Computed values

We ran DFT (r2SCAN) on HfO4Si (space group I4_1/amd, No. 141) (remark: doubtful: it includes the strain energy of another functional's geometry) and found that its formation enthalpy is -3.51 eV/atom. In experiments on it, the formation enthalpy is -2050.6 kJ/mol (hafnon (zircon structure), 298 K, drop solution calorimetry).
When NbO2S2Ta (space group Cm, No. 8) is calculated with SevenNet-0 (machine-learned potential) (remark: doubtful: it includes the strain energy of another functional's geometry), the formation enthalpy is -1.57 eV/atom.